{"formula": "GaGeSb", "sg": "R-3m", "xc": "DFT (LDA)", "volume [Å³ per atom]": 26.5}
{"formula": "GaAl2BN4", "sg": "I-4", "case": "at 9 gigapascals", "xc": "PBE0", "theoretical band gap [eV]": 5.10}
{"formula": "copper(I) tetracyanoborate", "sg": "P-43m", "case": "under biaxial strain of -2.4% in the (001) plane", "xc": "DFT (PBEsol)", "static permittivity": 3.4}
{"formula": "ordered Si0.5Ge0.5", "sg": "Fmmm", "case": "at 3 gigapascals", "xc": "M06-SX", "volume [Å³ per atom]": 21.4}